First-principles data

## amorphous Si3N4 with 4.3 NH2 and 4.3 NH per nm², etch step (*N)2(*NH)SiF + HF(g) + HF(g) → (*N)2SiF2 + *NH2 + HF(g) (HF breaking the Si-N back bond (to *NH), with a second HF as the proton's relay), at the Si that starts bonded to F at 1.61, N at 1.70, N at 1.78 and N at 1.82 Å, whose 1.70 Å bond breaks, 1.16 nm² cell
r2SCAN+rVV10 results
remark: its edge-sharing tetrahedra may be unusually reactive; one patch of a glass that a learned potential made; one site of one small amorphous model; the path runs on past a lower adduct; the surface is metastable, as it has a lower form
calculated E_g (thin slab with surface states, after the step, any gaseous product desorbed): 3.69 eV